Simulation summary

tetragonal ordered AlAs₀.₅Sb₀.₅ (space group P-4m2), fixed Ga₂AsSb cell; PBE0; theoretical bandgap 2.0 eV